Relaxed structures from a DFT study of these cases:
- a 2-atom Mn cluster on Ta(110)
- a single Mn adatom on Ta(110)
- a 3-atom Mn cluster on Ta(110)
- a 4-atom Mn cluster on Ta(110)
- a 5-atom Mn cluster on Ta(110)
- a 6-atom Mn cluster on Ta(110)

They can include metastable forms and reference structures, such as a clean host or a free molecule. Learned potentials proposed many of the starting structures, and made any amorphous part.

A slab (Mn4Ta96, net moment 12.3 μB), relaxed in RPBE with the first 48 atoms held:
100
Lattice="11.5673 -8.1793 0 7.7115 10.9058 0 0 0 25.8483" pbc="T T F"
Ta 7.712 -5.453 2.027
Ta 10.603 -5.452 2.027
Ta 3.856 -2.727 2.027
Ta 6.748 -2.727 2.027
Ta 9.64 -2.727 2.027
Ta 12.531 -2.727 2.027
Ta 0 0 2.027
Ta 2.892 0 2.027
Ta 5.784 0 2.027
Ta 8.676 0 2.027
Ta 11.567 0 2.027
Ta 14.459 0 2.027
Ta 1.928 2.727 2.027
Ta 4.82 2.727 2.027
Ta 7.712 2.727 2.027
Ta 10.603 2.727 2.027
Ta 13.495 2.727 2.027
Ta 16.387 2.727 2.027
Ta 3.856 5.452 2.027
Ta 6.748 5.452 2.027
Ta 9.64 5.452 2.027
Ta 12.531 5.452 2.027
Ta 5.784 8.179 2.027
Ta 8.676 8.179 2.027
Ta 9.64 -6.816 4.388
Ta 5.784 -4.09 4.388
Ta 8.676 -4.09 4.388
Ta 11.567 -4.09 4.388
Ta 1.928 -1.363 4.388
Ta 4.82 -1.363 4.388
Ta 7.712 -1.363 4.388
Ta 10.603 -1.363 4.388
Ta 13.495 -1.363 4.388
Ta 0.964 1.363 4.388
Ta 3.856 1.363 4.388
Ta 6.748 1.363 4.388
Ta 9.64 1.363 4.388
Ta 12.531 1.363 4.388
Ta 15.423 1.363 4.388
Ta 2.892 4.09 4.388
Ta 5.784 4.09 4.388
Ta 8.676 4.09 4.388
Ta 11.567 4.09 4.388
Ta 14.459 4.09 4.388
Ta 4.82 6.816 4.388
Ta 7.712 6.816 4.388
Ta 10.603 6.816 4.388
Ta 6.748 9.542 4.388
Ta 10.601 -5.437 6.724
Ta 6.74 -2.737 6.747
Ta 9.63 -2.727 6.731
Ta 12.519 -2.718 6.72
Ta 0 0 6.723
Ta 2.908 0.003 6.724
Ta 5.786 -0.009 6.731
Ta 8.675 0 6.72
Ta 11.565 0.009 6.731
Ta 14.444 -0.003 6.724
Ta 1.941 2.746 6.693
Ta 4.832 2.718 6.72
Ta 7.721 2.727 6.731
Ta 10.611 2.737 6.747
Ta 16.389 2.725 6.745
Ta 3.842 5.434 6.693
Ta 6.75 5.437 6.724
Ta 5.784 8.179 6.723
Ta 8.674 8.181 6.745
Ta 13.502 2.733 6.76
Ta 15.42 5.444 6.76
Ta 9.643 5.462 6.76
Ta 12.531 5.453 6.766
Ta 11.56 8.173 6.76
Ta 8.644 -4.068 9.012
Ta 11.541 -4.044 9.006
Ta 4.85 -1.386 9.012
Ta 10.603 -1.363 8.991
Ta 13.443 -1.354 9.006
Ta 7.721 -1.35 8.981
Ta 9.63 1.35 8.981
Ta 3.907 1.354 9.006
Ta 6.747 1.363 8.991
Ta 12.5 1.385 9.011
Ta 1.037 1.467 8.963
Ta 5.81 4.044 9.006
Ta 2.892 4.09 8.977
Ta 8.707 4.068 9.011
Ta 11.58 4.107 9.021
Ta 4.746 6.712 8.963
Ta 13.482 6.798 9.021
Ta 9.713 -6.743 9.051
Ta 1.972 -1.269 9.05
Ta 15.379 1.27 9.051
Ta 14.512 4.052 9.066
Ta 7.639 6.744 9.05
Ta 10.55 6.854 9.065
Ta 6.748 9.543 9.083
Mn 11.641 -8.069 10.984
Mn 16.433 2.693 10.992
Mn 5.707 8.072 10.983
Mn 8.625 8.216 10.993

A slab (Mn4Ta96, net moment 11.7 μB), relaxed in PBEsol with the first 48 atoms held:
100
Lattice="11.3674 -8.038 0 7.5783 10.7173 0 0 0 25.4016" pbc="T T F"
Ta 7.579 -5.358 1.992
Ta 10.42 -5.358 1.992
Ta 3.789 -2.68 1.992
Ta 6.631 -2.68 1.992
Ta 9.473 -2.68 1.992
Ta 12.314 -2.68 1.992
Ta 0 0 1.992
Ta 2.842 0 1.992
Ta 5.684 0 1.992
Ta 8.526 0 1.992
Ta 11.367 0 1.992
Ta 14.209 0 1.992
Ta 1.895 2.68 1.992
Ta 4.737 2.68 1.992
Ta 7.579 2.68 1.992
Ta 10.42 2.68 1.992
Ta 13.262 2.68 1.992
Ta 16.104 2.68 1.992
Ta 3.789 5.358 1.992
Ta 6.631 5.358 1.992
Ta 9.473 5.358 1.992
Ta 12.314 5.358 1.992
Ta 5.684 8.038 1.992
Ta 8.526 8.038 1.992
Ta 9.473 -6.698 4.312
Ta 5.684 -4.019 4.312
Ta 8.526 -4.019 4.312
Ta 11.367 -4.019 4.312
Ta 1.895 -1.34 4.312
Ta 4.737 -1.34 4.312
Ta 7.579 -1.34 4.312
Ta 10.42 -1.34 4.312
Ta 13.262 -1.34 4.312
Ta 0.947 1.34 4.312
Ta 3.789 1.34 4.312
Ta 6.631 1.34 4.312
Ta 9.473 1.34 4.312
Ta 12.314 1.34 4.312
Ta 15.156 1.34 4.312
Ta 2.842 4.019 4.312
Ta 5.684 4.019 4.312
Ta 8.526 4.019 4.312
Ta 11.367 4.019 4.312
Ta 14.209 4.019 4.312
Ta 4.737 6.698 4.312
Ta 7.579 6.698 4.312
Ta 10.42 6.698 4.312
Ta 6.631 9.378 4.312
Ta 10.415 -5.341 6.607
Ta 6.625 -2.688 6.628
Ta 9.466 -2.681 6.614
Ta 12.308 -2.675 6.605
Ta 0.005 0.008 6.586
Ta 2.86 0.001 6.607
Ta 5.685 -0.007 6.614
Ta 8.525 0 6.6
Ta 11.366 0.007 6.614
Ta 14.191 -0.001 6.607
Ta 1.903 2.692 6.593
Ta 4.743 2.675 6.605
Ta 7.585 2.681 6.614
Ta 10.426 2.688 6.628
Ta 13.265 2.687 6.643
Ta 16.099 2.683 6.609
Ta 3.78 5.346 6.593
Ta 6.636 5.341 6.607
Ta 9.479 5.364 6.644
Ta 15.15 5.353 6.644
Ta 5.678 8.03 6.586
Ta 8.53 8.035 6.609
Ta 11.365 8.03 6.643
Ta 12.315 5.359 6.654
Ta 7.59 -1.324 8.833
Ta 10.423 -1.342 8.842
Ta 6.628 1.342 8.842
Ta 9.462 1.324 8.833
Ta 0.998 1.411 8.84
Ta 2.842 4.019 8.834
Ta 4.686 6.627 8.84
Ta 6.631 9.377 8.849
Ta 9.528 -6.632 8.893
Ta 8.491 -3.988 8.862
Ta 11.344 -3.98 8.857
Ta 4.778 -1.362 8.862
Ta 1.939 -1.265 8.893
Ta 13.217 -1.331 8.857
Ta 3.834 1.331 8.857
Ta 15.113 1.265 8.893
Ta 12.274 1.362 8.861
Ta 5.707 3.98 8.857
Ta 8.56 3.988 8.862
Ta 11.376 4.03 8.877
Ta 14.251 3.989 8.926
Ta 7.523 6.632 8.893
Ta 10.379 6.728 8.926
Ta 13.254 6.687 8.877
Mn 0 0 10.718
Mn 16.193 2.616 10.726
Mn 5.683 8.037 10.719
Mn 8.436 8.101 10.726

A slab (Mn5Ta96, net moment 16.7 μB), relaxed in r2SCAN+rVV10 with the first 48 atoms held:
101
Lattice="11.4114 -8.0691 0 7.6076 10.7588 0 0 0 25.5" pbc="T T F"
Ta 7.608 -5.379 2
Ta 10.46 -5.379 2
Ta 3.804 -2.69 2
Ta 6.657 -2.69 2
Ta 9.51 -2.69 2
Ta 12.362 -2.69 2
Ta 0 0 2
Ta 2.853 0 2
Ta 5.706 0 2
Ta 8.559 0 2
Ta 11.411 0 2
Ta 14.264 0 2
Ta 1.902 2.69 2
Ta 4.755 2.69 2
Ta 7.608 2.69 2
Ta 10.46 2.69 2
Ta 13.313 2.69 2
Ta 16.166 2.69 2
Ta 3.804 5.379 2
Ta 6.657 5.379 2
Ta 9.51 5.379 2
Ta 12.362 5.379 2
Ta 5.706 8.069 2
Ta 8.559 8.069 2
Ta 9.51 -6.724 4.329
Ta 5.706 -4.035 4.329
Ta 8.559 -4.035 4.329
Ta 11.411 -4.035 4.329
Ta 1.902 -1.345 4.329
Ta 4.755 -1.345 4.329
Ta 7.608 -1.345 4.329
Ta 10.46 -1.345 4.329
Ta 13.313 -1.345 4.329
Ta 0.951 1.345 4.329
Ta 3.804 1.345 4.329
Ta 6.657 1.345 4.329
Ta 9.51 1.345 4.329
Ta 12.362 1.345 4.329
Ta 15.215 1.345 4.329
Ta 2.853 4.035 4.329
Ta 5.706 4.035 4.329
Ta 8.559 4.035 4.329
Ta 11.411 4.035 4.329
Ta 14.264 4.035 4.329
Ta 4.755 6.724 4.329
Ta 7.608 6.724 4.329
Ta 10.46 6.724 4.329
Ta 6.657 9.414 4.329
Ta 11.415 -8.053 6.621
Ta 10.447 -5.375 6.632
Ta 13.295 -5.399 6.603
Ta 3.818 -2.7 6.643
Ta 6.662 -2.694 6.633
Ta 9.504 -2.683 6.637
Ta 12.338 -2.694 6.626
Ta 15.207 -2.69 6.636
Ta 2.879 0.006 6.606
Ta 5.72 -0.002 6.636
Ta 8.562 0.008 6.648
Ta 4.763 2.678 6.633
Ta 16.166 2.706 6.641
Ta 15.208 5.375 6.642
Ta 8.575 8.07 6.63
Ta 11.411 0.008 6.664
Ta 14.263 0 6.66
Ta 17.115 0.008 6.65
Ta 7.613 2.695 6.66
Ta 10.46 2.694 6.678
Ta 13.311 2.684 6.667
Ta 6.652 5.368 6.655
Ta 9.509 5.374 6.666
Ta 12.356 5.372 6.663
Ta 14.179 -4.146 8.831
Ta 2.017 -1.291 8.842
Ta 9.482 -6.682 8.912
Ta 12.341 -6.707 8.895
Ta 5.73 -4.037 8.887
Ta 8.566 -4.031 8.875
Ta 11.363 -4.029 8.902
Ta 4.795 -1.356 8.904
Ta 7.599 -1.355 8.877
Ta 13.24 -1.445 8.919
Ta 10.421 -1.323 8.909
Ta 3.846 1.306 8.899
Ta 6.68 1.322 8.905
Ta 12.394 1.315 8.941
Ta 9.505 1.353 8.91
Ta 15.289 1.423 8.93
Ta 5.637 3.959 8.942
Ta 11.414 4.029 8.925
Ta 8.526 4.053 8.945
Ta 14.229 4.052 8.913
Ta 7.615 6.744 8.923
Ta 10.463 6.741 8.928
Ta 6.771 9.527 8.924
Ta 16.117 -1.35 8.966
Mn 15.12 -2.811 10.914
Mn 14.229 0.006 10.901
Mn 17.121 0.097 10.931
Mn 8.585 8.127 10.909
Mn 6.641 5.437 10.955

A slab (Mn5Ta96, net moment 9 μB), relaxed in r2SCAN+rVV10 with the first 48 atoms held:
101
Lattice="11.4114 -8.0691 0 7.6076 10.7588 0 0 0 25.5" pbc="T T F"
Ta 7.608 -5.379 2
Ta 10.46 -5.379 2
Ta 3.804 -2.69 2
Ta 6.657 -2.69 2
Ta 9.51 -2.69 2
Ta 12.362 -2.69 2
Ta 0 0 2
Ta 2.853 0 2
Ta 5.706 0 2
Ta 8.559 0 2
Ta 11.411 0 2
Ta 14.264 0 2
Ta 1.902 2.69 2
Ta 4.755 2.69 2
Ta 7.608 2.69 2
Ta 10.46 2.69 2
Ta 13.313 2.69 2
Ta 16.166 2.69 2
Ta 3.804 5.379 2
Ta 6.657 5.379 2
Ta 9.51 5.379 2
Ta 12.362 5.379 2
Ta 5.706 8.069 2
Ta 8.559 8.069 2
Ta 9.51 -6.724 4.329
Ta 5.706 -4.035 4.329
Ta 8.559 -4.035 4.329
Ta 11.411 -4.035 4.329
Ta 1.902 -1.345 4.329
Ta 4.755 -1.345 4.329
Ta 7.608 -1.345 4.329
Ta 10.46 -1.345 4.329
Ta 13.313 -1.345 4.329
Ta 0.951 1.345 4.329
Ta 3.804 1.345 4.329
Ta 6.657 1.345 4.329
Ta 9.51 1.345 4.329
Ta 12.362 1.345 4.329
Ta 15.215 1.345 4.329
Ta 2.853 4.035 4.329
Ta 5.706 4.035 4.329
Ta 8.559 4.035 4.329
Ta 11.411 4.035 4.329
Ta 14.264 4.035 4.329
Ta 4.755 6.724 4.329
Ta 7.608 6.724 4.329
Ta 10.46 6.724 4.329
Ta 6.657 9.414 4.329
Ta 12.351 -2.674 6.636
Ta 0.006 0.008 6.632
Ta 11.401 0.003 6.64
Ta 14.247 0.012 6.626
Ta 1.896 2.681 6.632
Ta 4.774 2.684 6.636
Ta 7.614 2.681 6.64
Ta 10.46 2.69 6.631
Ta 13.307 2.699 6.64
Ta 16.148 2.695 6.636
Ta 3.818 5.4 6.6
Ta 6.674 5.368 6.626
Ta 9.52 5.376 6.64
Ta 5.691 8.049 6.6
Ta 8.57 8.053 6.636
Ta 7.612 -5.371 6.671
Ta 10.457 -5.377 6.662
Ta 3.81 -2.683 6.671
Ta 6.657 -2.69 6.675
Ta 9.503 -2.696 6.671
Ta 2.857 -0.003 6.662
Ta 5.702 -0.008 6.671
Ta 8.553 -0.008 6.655
Ta 12.368 5.387 6.655
Ta 2.931 4.145 8.782
Ta 6.579 9.303 8.783
Ta 5.71 -4.028 8.911
Ta 11.463 -3.964 8.927
Ta 7.603 -1.351 8.911
Ta 10.433 -1.319 8.906
Ta 13.285 -1.299 8.892
Ta 6.69 1.327 8.906
Ta 12.367 1.342 8.884
Ta 3.854 1.417 8.927
Ta 9.52 1.36 8.874
Ta 15.162 1.356 8.892
Ta 5.759 4.023 8.892
Ta 8.554 4.038 8.885
Ta 11.401 4.019 8.874
Ta 17.068 3.962 8.928
Ta 14.231 4.052 8.906
Ta 4.755 6.724 8.873
Ta 7.636 6.678 8.892
Ta 10.488 6.699 8.906
Ta 9.458 9.343 8.928
Ta 8.609 -4.07 8.961
Ta 4.704 -1.309 8.961
Ta 0.951 1.345 8.997
Mn 2.057 2.908 10.89
Mn 7.454 10.54 10.891
Mn 10.597 -5.475 10.975
Mn 2.718 0.096 10.975
Mn 0.954 1.348 12.655

A slab (Mn5Ta96, net moment 15.5 μB), relaxed in RPBE with the first 48 atoms held:
101
Lattice="11.5673 -8.1793 0 7.7115 10.9058 0 0 0 25.8483" pbc="T T F"
Ta 7.712 -5.453 2.027
Ta 10.603 -5.452 2.027
Ta 3.856 -2.727 2.027
Ta 6.748 -2.727 2.027
Ta 9.64 -2.727 2.027
Ta 12.531 -2.727 2.027
Ta 0 0 2.027
Ta 2.892 0 2.027
Ta 5.784 0 2.027
Ta 8.676 0 2.027
Ta 11.567 0 2.027
Ta 14.459 0 2.027
Ta 1.928 2.727 2.027
Ta 4.82 2.727 2.027
Ta 7.712 2.727 2.027
Ta 10.603 2.727 2.027
Ta 13.495 2.727 2.027
Ta 16.387 2.727 2.027
Ta 3.856 5.452 2.027
Ta 6.748 5.452 2.027
Ta 9.64 5.452 2.027
Ta 12.531 5.452 2.027
Ta 5.784 8.179 2.027
Ta 8.676 8.179 2.027
Ta 9.64 -6.816 4.388
Ta 5.784 -4.09 4.388
Ta 8.676 -4.09 4.388
Ta 11.567 -4.09 4.388
Ta 1.928 -1.363 4.388
Ta 4.82 -1.363 4.388
Ta 7.712 -1.363 4.388
Ta 10.603 -1.363 4.388
Ta 13.495 -1.363 4.388
Ta 0.964 1.363 4.388
Ta 3.856 1.363 4.388
Ta 6.748 1.363 4.388
Ta 9.64 1.363 4.388
Ta 12.531 1.363 4.388
Ta 15.423 1.363 4.388
Ta 2.892 4.09 4.388
Ta 5.784 4.09 4.388
Ta 8.676 4.09 4.388
Ta 11.567 4.09 4.388
Ta 14.459 4.09 4.388
Ta 4.82 6.816 4.388
Ta 7.712 6.816 4.388
Ta 10.603 6.816 4.388
Ta 6.748 9.542 4.388
Ta 11.573 -8.159 6.712
Ta 13.478 -5.471 6.7
Ta 10.591 -5.449 6.726
Ta 6.749 -2.73 6.724
Ta 9.635 -2.72 6.729
Ta 12.509 -2.733 6.716
Ta 15.411 -2.731 6.715
Ta 2.914 0.007 6.701
Ta 5.795 0 6.73
Ta 8.681 0.009 6.742
Ta 14.461 -0.001 6.741
Ta 17.353 0.011 6.727
Ta 4.824 2.715 6.726
Ta 16.39 2.743 6.735
Ta 6.739 5.438 6.731
Ta 15.415 5.448 6.735
Ta 8.692 8.187 6.709
Ta 11.576 8.168 6.738
Ta 11.57 0.006 6.759
Ta 7.717 2.732 6.754
Ta 10.605 2.728 6.769
Ta 13.495 2.72 6.762
Ta 9.639 5.447 6.76
Ta 12.524 5.445 6.756
Ta 9.608 -6.772 9.02
Ta 12.508 -6.8 9.004
Ta 5.799 -4.089 8.997
Ta 8.678 -4.083 8.986
Ta 11.52 -4.08 9.01
Ta 13.435 -1.459 9.044
Ta 4.859 -1.374 9.01
Ta 7.702 -1.373 8.985
Ta 2.027 -1.319 8.975
Ta 10.564 -1.341 9.016
Ta 3.895 1.326 9.007
Ta 6.772 1.343 9.008
Ta 9.641 1.377 9.019
Ta 2.821 3.99 8.972
Ta 11.56 4.083 9.031
Ta 14.421 4.11 9.021
Ta 7.717 6.833 9.01
Ta 10.6 6.832 9.049
Ta 16.354 -1.367 9.054
Ta 12.568 1.332 9.064
Ta 15.49 1.436 9.061
Ta 5.716 4.028 9.065
Ta 8.641 4.105 9.062
Ta 6.855 9.642 9.055
Mn 15.327 -2.761 10.974
Mn 14.414 0.008 10.985
Mn 17.275 0.118 11.019
Mn 6.691 5.579 11.023
Mn 8.558 8.271 10.966

A slab (Mn5Ta96, net moment 8.5 μB), relaxed in PBEsol with the first 48 atoms held:
101
Lattice="11.3674 -8.038 0 7.5783 10.7173 0 0 0 25.4016" pbc="T T F"
Ta 7.579 -5.358 1.992
Ta 10.42 -5.358 1.992
Ta 3.789 -2.68 1.992
Ta 6.631 -2.68 1.992
Ta 9.473 -2.68 1.992
Ta 12.314 -2.68 1.992
Ta 0 0 1.992
Ta 2.842 0 1.992
Ta 5.684 0 1.992
Ta 8.526 0 1.992
Ta 11.367 0 1.992
Ta 14.209 0 1.992
Ta 1.895 2.68 1.992
Ta 4.737 2.68 1.992
Ta 7.579 2.68 1.992
Ta 10.42 2.68 1.992
Ta 13.262 2.68 1.992
Ta 16.104 2.68 1.992
Ta 3.789 5.358 1.992
Ta 6.631 5.358 1.992
Ta 9.473 5.358 1.992
Ta 12.314 5.358 1.992
Ta 5.684 8.038 1.992
Ta 8.526 8.038 1.992
Ta 9.473 -6.698 4.312
Ta 5.684 -4.019 4.312
Ta 8.526 -4.019 4.312
Ta 11.367 -4.019 4.312
Ta 1.895 -1.34 4.312
Ta 4.737 -1.34 4.312
Ta 7.579 -1.34 4.312
Ta 10.42 -1.34 4.312
Ta 13.262 -1.34 4.312
Ta 0.947 1.34 4.312
Ta 3.789 1.34 4.312
Ta 6.631 1.34 4.312
Ta 9.473 1.34 4.312
Ta 12.314 1.34 4.312
Ta 15.156 1.34 4.312
Ta 2.842 4.019 4.312
Ta 5.684 4.019 4.312
Ta 8.526 4.019 4.312
Ta 11.367 4.019 4.312
Ta 14.209 4.019 4.312
Ta 4.737 6.698 4.312
Ta 7.579 6.698 4.312
Ta 10.42 6.698 4.312
Ta 6.631 9.378 4.312
Ta 11.366 -8.02 6.611
Ta 10.417 -5.355 6.612
Ta 13.254 -5.364 6.608
Ta 6.632 -2.683 6.605
Ta 9.473 -2.676 6.612
Ta 12.298 -2.679 6.612
Ta 15.14 -2.694 6.575
Ta 2.85 0.011 6.601
Ta 5.686 -0.001 6.616
Ta 8.527 0.003 6.621
Ta 11.363 0.009 6.638
Ta 14.194 0.007 6.598
Ta 17.057 0.021 6.577
Ta 4.741 2.664 6.616
Ta 7.586 2.674 6.637
Ta 13.254 2.679 6.643
Ta 16.101 2.695 6.632
Ta 6.636 5.329 6.586
Ta 9.487 5.35 6.639
Ta 12.311 5.356 6.637
Ta 15.152 5.354 6.618
Ta 8.55 8.048 6.583
Ta 11.373 8.029 6.622
Ta 10.419 2.68 6.652
Ta 5.702 -4.014 8.848
Ta 8.54 -4.017 8.836
Ta 7.564 -1.351 8.835
Ta 1.947 -1.313 8.849
Ta 4.757 6.683 8.781
Ta 7.61 6.693 8.803
Ta 12.282 -6.679 8.861
Ta 9.442 -6.65 8.876
Ta 11.34 -4.012 8.864
Ta 14.168 -4.042 8.866
Ta 4.756 -1.352 8.86
Ta 13.245 -1.366 8.878
Ta 10.383 -1.323 8.863
Ta 3.813 1.32 8.861
Ta 6.656 1.304 8.864
Ta 9.471 1.33 8.877
Ta 12.316 1.33 8.914
Ta 15.156 1.356 8.886
Ta 18.029 1.404 8.924
Ta 5.663 3.952 8.915
Ta 8.531 4.002 8.912
Ta 11.379 4.016 8.886
Ta 14.176 4.04 8.871
Ta 10.434 6.703 8.903
Mn 3.918 5.509 10.72
Mn 6.613 5.527 10.738
Mn 8.242 8.105 10.709
Mn 14.424 -0.176 10.771
Mn 16.937 -0.092 10.755

A slab (Mn5Ta96, net moment 8 μB), relaxed in RPBE with the first 48 atoms held:
101
Lattice="11.5673 -8.1793 0 7.7115 10.9058 0 0 0 25.8483" pbc="T T F"
Ta 7.712 -5.453 2.027
Ta 10.603 -5.452 2.027
Ta 3.856 -2.727 2.027
Ta 6.748 -2.727 2.027
Ta 9.64 -2.727 2.027
Ta 12.531 -2.727 2.027
Ta 0 0 2.027
Ta 2.892 0 2.027
Ta 5.784 0 2.027
Ta 8.676 0 2.027
Ta 11.567 0 2.027
Ta 14.459 0 2.027
Ta 1.928 2.727 2.027
Ta 4.82 2.727 2.027
Ta 7.712 2.727 2.027
Ta 10.603 2.727 2.027
Ta 13.495 2.727 2.027
Ta 16.387 2.727 2.027
Ta 3.856 5.452 2.027
Ta 6.748 5.452 2.027
Ta 9.64 5.452 2.027
Ta 12.531 5.452 2.027
Ta 5.784 8.179 2.027
Ta 8.676 8.179 2.027
Ta 9.64 -6.816 4.388
Ta 5.784 -4.09 4.388
Ta 8.676 -4.09 4.388
Ta 11.567 -4.09 4.388
Ta 1.928 -1.363 4.388
Ta 4.82 -1.363 4.388
Ta 7.712 -1.363 4.388
Ta 10.603 -1.363 4.388
Ta 13.495 -1.363 4.388
Ta 0.964 1.363 4.388
Ta 3.856 1.363 4.388
Ta 6.748 1.363 4.388
Ta 9.64 1.363 4.388
Ta 12.531 1.363 4.388
Ta 15.423 1.363 4.388
Ta 2.892 4.09 4.388
Ta 5.784 4.09 4.388
Ta 8.676 4.09 4.388
Ta 11.567 4.09 4.388
Ta 14.459 4.09 4.388
Ta 4.82 6.816 4.388
Ta 7.712 6.816 4.388
Ta 10.603 6.816 4.388
Ta 6.748 9.542 4.388
Ta 12.522 -2.71 6.729
Ta 0.003 0.004 6.71
Ta 8.668 -0.011 6.749
Ta 11.557 0.002 6.731
Ta 14.442 0.012 6.719
Ta 1.925 2.722 6.71
Ta 4.838 2.724 6.73
Ta 7.717 2.717 6.731
Ta 10.603 2.727 6.721
Ta 13.49 2.736 6.731
Ta 16.369 2.729 6.729
Ta 6.765 5.441 6.719
Ta 3.872 5.476 6.693
Ta 9.65 5.451 6.732
Ta 12.539 5.464 6.749
Ta 5.768 8.156 6.693
Ta 8.684 8.163 6.73
Ta 10.601 -5.452 6.752
Ta 7.719 -5.446 6.763
Ta 3.86 -2.718 6.764
Ta 6.748 -2.727 6.766
Ta 9.635 -2.735 6.764
Ta 2.894 -0.001 6.752
Ta 5.777 -0.007 6.764
Ta 2.965 4.195 8.911
Ta 6.673 9.438 8.911
Ta 5.798 -4.072 9.022
Ta 7.7 -1.382 9.022
Ta 10.573 -1.337 9.012
Ta 13.462 -1.314 9.002
Ta 6.783 1.343 9.012
Ta 9.65 1.378 8.985
Ta 12.532 1.363 8.995
Ta 15.366 1.378 9.002
Ta 5.841 4.076 9.003
Ta 8.675 4.09 8.995
Ta 11.557 4.075 8.985
Ta 14.425 4.109 9.012
Ta 4.82 6.816 8.982
Ta 7.744 6.767 9.003
Ta 10.634 6.79 9.013
Ta 8.733 -4.13 9.076
Ta 11.62 -4.021 9.053
Ta 4.763 -1.323 9.077
Ta 0.966 1.362 9.082
Ta 3.903 1.436 9.056
Ta 17.304 4.017 9.053
Ta 9.587 9.474 9.056
Mn 2.059 2.895 10.942
Mn 7.597 10.725 10.942
Mn 10.791 -5.586 11.043
Mn 2.72 0.122 11.051
Mn 0.984 1.348 12.615

A slab (Mn5Ta96, net moment 6.7 μB), relaxed in PBEsol with the first 48 atoms held:
101
Lattice="11.3674 -8.038 0 7.5783 10.7173 0 0 0 25.4016" pbc="T T F"
Ta 7.579 -5.358 1.992
Ta 10.42 -5.358 1.992
Ta 3.789 -2.68 1.992
Ta 6.631 -2.68 1.992
Ta 9.473 -2.68 1.992
Ta 12.314 -2.68 1.992
Ta 0 0 1.992
Ta 2.842 0 1.992
Ta 5.684 0 1.992
Ta 8.526 0 1.992
Ta 11.367 0 1.992
Ta 14.209 0 1.992
Ta 1.895 2.68 1.992
Ta 4.737 2.68 1.992
Ta 7.579 2.68 1.992
Ta 10.42 2.68 1.992
Ta 13.262 2.68 1.992
Ta 16.104 2.68 1.992
Ta 3.789 5.358 1.992
Ta 6.631 5.358 1.992
Ta 9.473 5.358 1.992
Ta 12.314 5.358 1.992
Ta 5.684 8.038 1.992
Ta 8.526 8.038 1.992
Ta 9.473 -6.698 4.312
Ta 5.684 -4.019 4.312
Ta 8.526 -4.019 4.312
Ta 11.367 -4.019 4.312
Ta 1.895 -1.34 4.312
Ta 4.737 -1.34 4.312
Ta 7.579 -1.34 4.312
Ta 10.42 -1.34 4.312
Ta 13.262 -1.34 4.312
Ta 0.947 1.34 4.312
Ta 3.789 1.34 4.312
Ta 6.631 1.34 4.312
Ta 9.473 1.34 4.312
Ta 12.314 1.34 4.312
Ta 15.156 1.34 4.312
Ta 2.842 4.019 4.312
Ta 5.684 4.019 4.312
Ta 8.526 4.019 4.312
Ta 11.367 4.019 4.312
Ta 14.209 4.019 4.312
Ta 4.737 6.698 4.312
Ta 7.579 6.698 4.312
Ta 10.42 6.698 4.312
Ta 6.631 9.378 4.312
Ta 7.583 -5.351 6.645
Ta 10.414 -5.354 6.619
Ta 3.795 -2.673 6.646
Ta 9.467 -2.686 6.645
Ta 12.304 -2.664 6.616
Ta 0.006 0.008 6.583
Ta 2.847 -0.003 6.618
Ta 5.679 -0.007 6.646
Ta 8.519 -0.009 6.628
Ta 11.358 0.001 6.613
Ta 14.195 0.011 6.603
Ta 1.889 2.672 6.583
Ta 4.754 2.674 6.617
Ta 7.583 2.671 6.613
Ta 10.42 2.68 6.602
Ta 13.258 2.689 6.613
Ta 16.086 2.684 6.615
Ta 6.645 5.349 6.603
Ta 3.807 5.384 6.577
Ta 9.482 5.357 6.613
Ta 12.321 5.368 6.629
Ta 5.666 8.013 6.577
Ta 8.536 8.023 6.616
Ta 6.631 -2.679 6.654
Ta 12.316 1.34 8.844
Ta 9.483 1.355 8.833
Ta 8.524 4.02 8.845
Ta 11.357 4.004 8.833
Ta 2.901 4.104 8.75
Ta 4.736 6.699 8.832
Ta 6.571 9.293 8.751
Ta 5.692 -4.008 8.874
Ta 8.565 -4.047 8.933
Ta 11.403 -3.969 8.908
Ta 7.571 -1.351 8.874
Ta 4.7 -1.314 8.934
Ta 10.387 -1.312 8.863
Ta 13.225 -1.29 8.856
Ta 0.949 1.338 8.908
Ta 6.669 1.32 8.863
Ta 3.824 1.391 8.908
Ta 15.098 1.359 8.856
Ta 5.741 4.004 8.857
Ta 14.173 4.042 8.863
Ta 17.017 3.969 8.906
Ta 7.612 6.649 8.856
Ta 10.453 6.669 8.863
Ta 9.436 9.326 8.904
Mn 2.043 2.876 10.682
Mn 7.436 10.504 10.685
Mn 10.597 -5.487 10.786
Mn 2.665 0.119 10.771
Mn 0.949 1.333 11.88
